## Pd3Ti in #139, V_Ti× defect, supercell size: 32 atoms
HSEsol results
electronic density of states near the Fermi level (within about 0.4 eV): 0.468 states/eV per atom

## Au2BiCu2Sn in #107
r2SCAN results
electronic density of states near the Fermi level (within about 0.4 eV): 0.334 states/eV per atom

## Al5RhW2 in #123, Al_Rh× defect, supercell size: 32 atoms
PBEsol results
electronic density of states near the Fermi level (within about 0.4 eV): 0.521 states/eV per atom

## 1T-SiTe2 in #164, Re_Si defect, with 25% rhenium
LDA results
electronic density of states near the Fermi level (within about 0.4 eV): 0.649 states/eV per atom